Computed values

ωB97M(2)//PBE0-D3(BJ) run on the gas-phase reaction PEt3 + HF → PEt2F + C2H6 finished: reaction enthalpy at 298 K = -61.3 kJ/mol
r2SCAN+rVV10 run on GaF3 adsorbed on α-cristobalite SiO2(101) with 4.9 × 10¹⁴ single silanols per cm², coverage 0.61 × 10¹⁴ cm⁻², molecular state finished: shortest Ga(adsorbate)-O(surface) bond length = 1.97 angstrom, shortest donor-H-to-acceptor distance in O-H···F hydrogen bonds from the surface = 1.73 angstrom, largest Δr(Ga–F) upon adsorption = 0.048 angstrom
r2SCAN meta-GGA run on substitutional gold on an copper site in a-Cu50Ta50, averaged over sites (remark: this method missed its lab check; a learned potential made the glass; only 2 sites gave a value; sites were chosen for an easy hop of the host's atom) finished: activation energy of the vacancy hop relative to that of Cu itself (difference in barriers minus vacancy binding) = -0.28 eV
ωB97M-V//ωB97X-D3(BJ) run on gas-phase dissociation InMe(OMe)2⁺ → In(OMe)2⁺ + CH3 (remark: not checked against measurements) finished: E_diss at 0 K = 1.60 eV
DFT-LDA run on 5-layer stack of BN in Ab Ca Bc Ca Ac stacking, stacking order: bottom → top, anions: uppercase (remark: not checked against measurements) finished: V_2 − V_1 (mean electrostatic potential at each layer's atoms, layers numbered from the bottom) = -131.7 mV, V_3 − V_2 (mean electrostatic potential at each layer's atoms, layers numbered from the bottom) = -142.8 mV, V_4 − V_3 (mean electrostatic potential at each layer's atoms, layers numbered from the bottom) = 140.4 mV, V_5 − V_4 (mean electrostatic potential at each layer's atoms, layers numbered from the bottom) = -12.7 mV
DD-PBE0 on HSE06 geometries run on diamond cubic Si (Fd-3m), osmium in an interstitial position, charge 0, spin 1, about Td symmetry, nucleus: Si with 4 Si at 2.32 to 2.35 Å, 4.78 Å from the atom with the most spin, mean of 4 alike finished: Voronoi spin population of the atom = 0.006 electrons
LAK on r2SCAN geometries run on amorphous InGaZnO4, O atom (bonded to 2 In and 2 Zn; 3.19 Å from the defect) at an O vacancy (charge +2; the missing O was bonded to 1 In and 2 Ga; nearest metals Ga at 1.9 Å, Ga at 2.2 Å, In at 2.3 Å, Zn at 2.8 Å and Zn at 2.9 Å) (remark: such values missed their lab check; a learned potential made the glass) finished: ¹⁷O quadrupole coupling constant (C_Q) = 2.23 MHz
r2SCAN meta-GGA run on amorphous In-Zn oxide (In:Zn = 2:1), Zn atom (with a share of the trapped electrons; neighbours O at 1.90, 1.94 and 2.19 Å; nearest metal In at 2.72 Å; 1.76 Å from the defect) at an O vacancy holding one H (charge -1; as H on metal; the missing O was bonded to 3 In and 1 Zn; nearest metals Zn at 1.8 Å, In at 1.8 Å, In at 2.2 Å, Zn at 2.9 Å and In at 3.2 Å) (remark: not checked against measurements; a learned potential made the glass; it may ionize in a larger cell; metals trap two of the electrons, and in HSE06 such forms are almost never as stable as charge +1; without the cell's charged background, about 0.2 eV higher per unit of positive charge; with the core hole its sign may differ) finished: initial-state Zn 1s core-level binding energy shift relative to the Zn average in the defect-free film = 0.70 eV, initial-state chemical shift of the Zn 1s XPS binding energy from the same atom's defect-free value = 0.85 eV